Calculated properties

Si(OEt)4 adsorbed on bare TiN(111), ending in Ti, non-dissociative adsorption, θ = 0.68 nm⁻² by r²SCAN+rVV10 (remark: the slab's magnetism is unchecked; the slab's magnetism is probably much exaggerated; at best metastable, as a reacted form is lower in r2SCAN+rVV10) → min. d(O–Ti), adsorbate O to surface Ti 2.10 angstrom, largest Si-O bond length change, adsorbed minus free molecule 0.080 angstrom, largest C-O bond length change, adsorbed minus free molecule 0.032 angstrom